Computed values

When a neutral Sb vacancy (4-fold site) in La2ZrRh4Sb3 [P-4m2] (30-atom cell, from the pure elements) is calculated with LDA (remark: doubtful: it includes the strain energy of another functional's geometry), the formation energy is 4.6 eV.

When Rb$_{Fr}^{0}$ in Fr$_2$RbGaF$_6$ [Fm$\bar{3}$m] (30-atom host supercell, chemical potentials taken from the elemental phases) is calculated with PET-MAD-S 1.6 (machine-learned potential), the formation energy is 0.0 eV.